First-principles data

When GdHg3In4 in I4/mmm is calculated with DFT (r2SCAN), the volumetric mass density is 10.14 g/cc, the energy above the convex hull of competing phases is 59 meV/atom, the cohesive energy E_c is 2.09 eV per atom and the DOS(E_F) is 0.33 per eV per atom.
We ran DFT (r2SCAN) on Ag3SCl in Pm-3m, no. 221 and found that its volumetric mass density is 5.78 g/cc, its energy above the convex hull of competing phases is 90 meV/atom and its cohesive energy E_c is 2.82 eV per atom.
We ran DFT (r2SCAN) on YMn8Al4 in I-4m2, no. 119 and found that its volumetric mass density is 5.14 g/cc, its cohesive energy E_c is 3.61 eV per atom and its DOS(E_F) is 0.97 per eV per atom.
We ran DFT (r2SCAN) on MnAl2 in I4/mmm (no spin) and found that its volumetric mass density is 4.66 g/cc, its cohesive energy E_c is 3.53 eV per atom and its DOS(E_F) is 2.237 per eV per atom.